Q: What does transition-state theory on r²SCAN+rVV10 give for HfCl4 adsorbed on a full inhibitor layer of phenol (bound by phenol → C6H5O* + ½ H2; 2.7 per nm²) on bare W(110) (1.48 nm² cell) (remark: not checked against measurements; with estimated vibrations)?
A: The Arrhenius E_des for intact molecular desorption at 250 °C is 0.72 eV, the base-10 logarithm of the Arrhenius A factor for non-dissociative desorption in s⁻¹ at 250 °C is 17.8, the log10 of the molecular desorption rate constant in s⁻¹ at 150 °C is 9.2, the log10 of the molecular desorption rate constant in s⁻¹ at 250 °C is 10.9 and the log10 of the molecular desorption rate constant in s⁻¹ at 350 °C is 12.0.